NbB2 (P6/mmm), Ru migration by the vacancy mechanism, on Nb's site, paired with a vacancy of Nb | optB86b-vdW on r2SCAN geometries (remark: the same calculation in r2SCAN missed its lab check; an upper bound; a lower path may be missing) | extrinsic diffusion activation energy (fixed vacancy concentration) 4.69 eV
OH-terminated α-cristobalite SiO2(101) (single silanols, 4.9 nm⁻²), ordered monolayer of the aminosilane C10H17NSi (O-H* + R-SiMe2(NMe2) → O-SiMe2R* + HNMe2, R = phenyl), 2.45 molecules per square nanometre, with 2 in the computational cell | rev-vdW-DF2 | average number of molecule–surface bonds 1 per molecule | mean d(Si_mol–O_surf) 1.69 Å
InP(110) surface, no adsorbates or surface termination groups, reaction MoO2Cl2 → MoO2Cl* + Cl* (dissociative adsorption), slab model with a 1.47 nm² lateral cell | r2SCAN+rVV10 | R(Mo-P) in the transition-state geometry, new bond 2.41 Å | R(Cl-In) in the transition-state geometry, new bond 2.51 Å | d(Mo–Cl) at the TS (bond cleaved) 3.08 Å | minimum possible magnitude of the imaginary frequency at the saddle point 67 cm^-1
gas-phase reaction HfCl4 + Si(OOH)(OSiH3)3 → Hf(OOSi(OSiH3)3)Cl3 + HCl, second reactant: a molecular model of a hydroperoxide; surface modeled: silica | transition-state theory with Eckart tunneling on PW6B95-D3(BJ)//ωB97X-D3(BJ) (remark: not checked against measurements; another of the model's groups binds in the highest saddle, which may lie too low; overstated, as the saddle lies below the reactants) | log10 of the high-pressure-limit rate constant (cm³ molecule⁻¹ s⁻¹) at 100 °C -12.5 | log10 of the high-pressure-limit rate constant (cm³ molecule⁻¹ s⁻¹) at 200 °C -13.3 | log10 of the high-pressure-limit rate constant (cm³ molecule⁻¹ s⁻¹) at 300 °C -13.8 | log10 of the high-pressure-limit rate constant (cm³ molecule⁻¹ s⁻¹) at 400 °C -14.2
As dangling bond (backed by one As, one Ga and one In) with added Cl near the interface of Al2O3 on As-terminated In0.5Ga0.5As(001), in the In0.5Ga0.5As, 0.9 Å away from interface 1 with Al2O3, top (001) face, arsenic termination | TASK (remark: one site in one model; one charge is only metastable; a lower structure may be missing; the passivant doesn't stay bonded at the defect; the defect moves or rebonds away from this site; a nearby site is lower; a lower state of another sort isn't counted; the same calculation in HSE06 missed its lab check) | 0/-1 CTL relative to the In0.5Ga0.5As VBM -0.68 eV
Ru (0001), bare, reaction [C4H9S]* + Ru(chd)(CO)3 → [C4H9S]Ru(chd)(CO)2* + CO (Ru(chd)(CO)3 = tricarbonyl(1,3-cyclohexadiene)ruthenium) at a full inhibitor layer of butanethiol (bound by BuSH → C4H9S* + ½ H2; 5.7 per nm²), 1.57 nm² of surface per supercell | rev-vdW-DF2//r2SCAN+rVV10 (remark: not checked against measurements; from a constrained structure, not a true saddle) | energy of the transition state with respect to the separated reactants 6.35 eV | E_a from the adsorbed state 6.74 eV
bond scission of adsorbed SiBr3N(CH3)2 that gives N(CH3)2* and SiBr3* on Si-terminated C54-type TiSi2(111) | RPBE//rev-vdW-DF2 (remark: a lower path, on which other bonds change too, may exist; only an estimate, as no saddle converged; further bonds break past the saddle; the reactant is unbound in this method, so this means little) | reaction barrier measured from the adsorbed reactant 1.29 eV
two-atom system of uncharged Tc and Lu in free space, most stable electronic state found | scalar-relativistic r2SCAN | highest occupied one-electron energy level at an internuclear separation of 0.35 Å -4.37 eV | highest occupied one-electron energy level at an internuclear separation of 0.4 Å -2.27 eV | highest occupied one-electron energy level at an internuclear separation of 0.45 Å -3.28 eV | highest occupied one-electron energy level at an internuclear separation of 0.5 Å -4.05 eV | highest occupied one-electron energy level at an internuclear separation of 0.6 Å -4.36 eV | highest occupied one-electron energy level at an internuclear separation of 0.7 Å -4.85 eV